DFT results

Al3GaN2P2 in No. 6 was studied in HSEsol (remark: doubtful: it includes the strain energy of another functional's geometry), where its alloy formation enthalpy from the Pmn21 parent compounds Ga2NP and Al2NP equals 34.52 meV per atom.